Simulation summary

Sr2CoSbO6 (P4/m) | r²SCAN | net magnetization: 0.00 μB per atom
tetragonal Nd-Pd-Pt compound NdPd2Pt (P4/mmm) | r²SCAN | ΔH_f: -0.87 eV atom⁻¹
tetragonal cesium rubidium iron fluoride (Cs4Rb3Fe2F11) (I4/mmm), bands: r2scan | constrained RPA (on r2SCAN's bands without spin) | cRPA Hubbard U for the frontier d bands: 8.0 eV | Hund's exchange J_H of the frontier d bands from constrained RPA: 0.63 eV | U_cRPA/W for the frontier d states: 2.30
orthorhombic zirconium titanium nitride (ZrTi2N) (C2221) | r²SCAN | ΔH_f: -1.07 eV atom⁻¹